Calculations on MnFeCoNi in #160 (+4.5% biaxial strain parallel to (0001)) with MEAM (force field) yield an energy relative to the unstrained cell of 38.21 meV/atom and a mean in-plane stress, positive in tension of 10.78 GPa.
Calculations on Co₃Ni₄ in #139 (uniaxial strain ∥ [001]: +0.8%) with MEAM (force field) yield an energy relative to the unstrained cell of 0.371 meV/atom and a uniaxial stress, positive in tension of 1.356 GPa.